Task: estimate the LAK on r²SCAN geometries result for an In atom (bonded to 7 O; to 6 O without the defect; 3.49 Å from the defect) at interstitial H (charge -1; as a hydroxyl; nearest metals In at 2.6 Å, In at 2.6 Å, In at 2.6 Å, Ga at 2.8 Å and In at 2.9 Å) in amorphous In-Ga oxide (In:Ga = 2:1) (remark: such values missed their lab check, which had only other elements; a learned potential made the glass; it may ionize in a larger cell; metals trap two of the electrons, and in HSE06 such forms are almost never as stable as charge +1).
Answer: ¹¹⁵In quadrupolar coupling constant C_Q -246 MHz

Q: What does LAK on r²SCAN geometries give for an In atom (neighbours O at 2.12, 2.13, 2.14 and 2.14 Å; H at 1.87 Å; nearest metal In at 3.13 Å; 1.87 Å from the defect) at interstitial H (charge -1; as H on metal; nearest metals In at 1.9 Å, In at 2.0 Å, Zn at 2.5 Å, Zn at 2.8 Å and In at 3.0 Å) in In-Zn-O in the amorphous phase (In:Zn at. ratio 2:1) (remark: such values missed their lab check, which had only other elements; a learned potential made the glass; usually not the lowest form at this charge)?
A: The ¹¹⁵In quadrupolar coupling constant C_Q is 165 MHz and the quadrupolar asymmetry parameter η_Q is 0.81.